First-principles data

With r2SCAN meta-GGA, we obtain for WTe$_2$ (space group P$\bar{6}$m2, no. 187) (-1.5% biaxial strain parallel to (0001), zero out-of-plane strain) an average electron effective mass of 0.44 m_0.

Calculations on NiCa$_2$N$_2$ (space group I4/mmm, no. 139) (+1.2% shear, axes [001] and [110]) with HSE06 hybrid DFT yield a net spin moment of 0.00 μ_B/atom.